r2SCAN+rVV10 predicts that Ga<sub>2</sub>NiLi [P4/mmm, No. 123] has an a* − b* of -5.0.